Simulation summary

Within LAK on r2SCAN geometries, InAs (F-43m) with Sn replacing 3.7% of the In atoms (6.6×10²⁰ cm⁻³) (periodic dopant array, charge state q = 0, cell fixed to the undoped r2SCAN+rVV10 lattice, no SOC) (remark: the same calculation in HSE06 missed its lab check) is found to have a computed Δ(E<sub>C</sub> − E<sub>V</sub>) on doping for the host-like band edges of -0.086 eV. The reaction Hf(HCOO)3* + F* → Hf vacancy + HfF(HCOO)3(g) at a top Hf atom (originally bonded to 6 F) on amorphous HfF4 (1.39 nm² cell) was studied in HSE06-D3(BJ)//r2SCAN+rVV10 (remark: not checked against measurements; one site of one small amorphous model), where its energy change on desorption of the etch product equals 3.70 eV. Within HSE06 ΔSCF on r2SCAN+rVV10 geometries, an O atom (in Cl3HOTa; bonded to H and Ta; accepting an H bond from O) of the adsorbed product of the step O-TaCl4* + H2O → O-TaCl3(OH)* + HCl (earlier: TaCl5 binds at O-H and loses Cl as HCl) on α-cristobalite SiO2(101) with 4.9 single silanols per nm² (coverage 0.61 per nm²) (remark: its lab check passed, but had no case like this; the product may have lower forms) is found to have an O 1s binding energy (referenced to the vacuum level of the adsorbate-free surface, calibrated to one measured line) of 538.26 eV and an O 1s relative binding energy (substrate line set to zero) of 0.31 eV. Within r2SCAN meta-GGA, an H atom (of a hydroxyl; nearest O at 0.965 and 2.81 Å; its O has Zn at 1.90 Å (which has 4 O), In at 2.42 Å (5 O)) at interstitial H (charge -1; as a hydroxyl; nearest metals Zn at 2.5 Å, In at 2.9 Å, Ga at 3.3 Å, Ga at 3.4 Å and Zn at 3.6 Å) in low-density amorphous InGaZnO<sub>4</sub> (4.75 g/cm³) (remark: such values missed their lab check, which had only other elements; a learned potential made the glass; it may ionize in a larger cell; metals trap two of the electrons, and in HSE06 such forms are almost never as stable as charge +1) is found to have a ²H quadrupole coupling C_Q (eQV_zz/h) of 0.309 MHz and a quadrupolar asymmetry parameter η<sub>Q</sub> of 0.04. Within r2SCAN+rVV10, the removal of one surface atom as AlCl3(g) on α-Al<sub>2</sub>O<sub>3</sub>(0001) (initially bare) at a coverage of 15.3 HCl/nm² (A = 1.37 nm² per surface cell) (remark: not checked against measurements; a rebuilt layer, which a real surface needn't reach; an upper bound) is found to have a lowest removal energy found among the sites, with any ligands supplied by the surface of 1.12 eV. Within transition-state theory on r2SCAN+rVV10, the reaction O-H* + InMe3 → O-InMe2* + CH4 (first ligand exchange) on OH- and H-passivated Si(100)-2×1 with one of each per dimer, lined up on opposite sides of the dimer row (lateral cell size 1.18 nm²) (remark: this method missed its lab check on barriers) is found to have a base-10 log of the elementary-step rate constant, in s⁻¹, from the adsorbed initial state at 400 °C of 10.0. An O atom (in C5H9O2; bonded to C, and to Hf of the surface; one of 2 alike) of reacted tBuCOOH (split into C5H9O2 (on Hf) and H (on O)) on amorphous HfO<sub>2</sub> with a surface OH density of 6.7 nm⁻² (coverage = 0.84/nm2) was studied in HSE06 ΔSCF on r2SCAN+rVV10 geometries (remark: not checked against measurements; one small patch, and a learned potential made the glass; other products may be lower), where its core-level O 1s binding-energy shift (relative to O bonded to C in gaseous tBuCOOH) equals -1.63 eV. The removal of one surface atom as Rh(g) on O-covered Rh(100) at a coverage of 7.0 O atoms/nm², starting from the clean surface (A = 1.15 nm² per surface cell) was studied in r2SCAN+rVV10 (remark: not checked against measurements; an upper bound; its electronic state is in doubt; r2SCAN+rVV10's magnetism here may be an artefact), where its lowest removal energy found among the sites, with any ligands supplied by the surface equals 6.50 eV. Within PBE0-D3(BJ), gaseous AlCl2(NMe2) is found to have a d(Al-Cl), centre to ligand of 2.084 Å, a d(Al-N), centre to ligand of 1.751 Å, an IAO charge on the central Al of 1.08 e and a net atomic charge of the central aluminum atom by Bader partitioning of 2.40 e. gaseous BH2OC(CH3)(CHC(CH3)(O)) (10 Pa in 100 Pa of N2) was studied in unimolecular rate theory on ωB97M(2)//PBE0-D3(BJ) (remark: the same calculation in ωB97M-V missed its lab check on main-group rates; faster routes may be missing), where its log10 of the upper limit to the total single-step unimolecular decomposition rate in s⁻¹ at 100 °C equals -18.8, its log10 of the upper limit to the total single-step unimolecular decomposition rate in s⁻¹ at 200 °C equals -11.3, its log10 of the upper limit to the total single-step unimolecular decomposition rate in s⁻¹ at 300 °C equals -6.4, its log10 of the upper limit to the total single-step unimolecular decomposition rate in s⁻¹ at 400 °C equals -3.0 and its minimum possible temperature for the overall single-step unimolecular decomposition rate to reach 0.01 s⁻¹ equals 435 °C. solid Sn(C5H10NO2)4 (C5H10NO2 has SMILES CCN(CC)C(=O)[O-]) (molecular crystal, space group C2/c, 2 formula units per primitive cell) was studied in rev-vdW-DF2 (remark: this method missed its lab check on differences between like compounds; this functional's sublimation energies depend on the pseudopotentials), where its energy of sublimation in the static-lattice approximation equals 212.0 kJ mol⁻¹, its heat of sublimation at 298 K (approximated as static energy − 2RT) equals 207.1 kJ mol⁻¹, its energy required to separate the crystal into isolated molecules frozen at their crystal geometry equals 226.1 kJ mol⁻¹ and its single-molecule energy change on optimisation in vacuo from the solid-state geometry equals -14.0 kJ mol⁻¹. the elementary step CH<sub>3</sub>CO* + * → CH<sub>3</sub>C* + O* on Ru(10-11) was studied in rev-vdW-DF2 (remark: not checked against measurements), where its reaction energy E<sub>rxn</sub>, non-interacting separate adsorbates equals -1.18 eV. PtAl2 in Fm-3m (fluorite-type structure, in tension along [111], other stresses relaxed) was studied in r2SCAN meta-GGA (remark: past the first instability in r2SCAN), where its length of the most stretched Pt–Al bond at 32.5% tensile strain equals 3.262 Å, its length of the most stretched Pt–Al bond at 35% tensile strain equals 3.348 Å and its length of the most stretched Pt–Al bond at 37.5% tensile strain equals 3.434 Å. A surface O atom (bonded to H, and to Si of the adsorbate; 2.0 Å above the adsorbate-free surface's top heavy atom) beside reacted SiH2Cl2 (split into ClHSi (on Ir and O), OH (with O from the slab, with no bond to the surface) and Cl (on Ir)) on Ir(111) with a quarter monolayer of O adsorbed at fcc hollows in a (2×2) pattern (coverage = 0.98/nm2) was studied in RPBE ΔSCF on r2SCAN+rVV10 geometries (remark: its lab check passed, but had no case like this; other products may be lower), where its BE(O 1s) relative to the Fermi edge with single-line experimental calibration equals 531.25 eV. Bis(ethylcyclopentadienyl)ruthenium adsorbed on a full inhibitor layer of ethanol (bound by EtOH + OH* → C2H5O* + H2O; 4.1 per nm²) on OH-terminated amorphous TiO<sub>2</sub> (4.1 OH nm⁻²) (slab cell with a surface area of 1.46 nm²) was studied in HSE06-D3(BJ)//r2SCAN+rVV10 (remark: not checked against measurements; one patch of a glass that a learned potential made), where its molecular ΔE<sub>ads</sub> (negative for binding) equals -0.86 eV. The etch reaction MgCl2(s) + CH3CN(g) → MgCl2(CH3CN)(g) of bulk MgCl2 in R-3m was studied in rev-vdW-DF2//r2SCAN+rVV10 (remark: only r2SCAN+rVV10 has a lab check's verdict), where its overall energy of reaction per atom etched equals 1.38 eV.